{"compound": "PbPt2Te3 (lead platinum telluride)", "space_group": "P-3m1", "method": "r²SCAN+rVV10", "B_0 [GPa]": 55}
{"compound": "YAsTe", "space_group": "Pnma", "method": "r²SCAN", "density [g cm⁻³]": 6.33, "energy above the convex hull of competing phases [meV per atom]": -13, "cohesive energy of the solid [eV atom⁻¹]": 4.45}
{"compound": "Pb2HgO2I2", "space_group": "C2/m", "method": "r²SCAN+rVV10", "B_0 [GPa]": 35}
{"compound": "AgSn2Se3 (silver tin selenide)", "space_group": "Immm", "system": "(0 1 0) slab", "method": "r²SCAN+rVV10", "work function Φ [eV]": 4.48}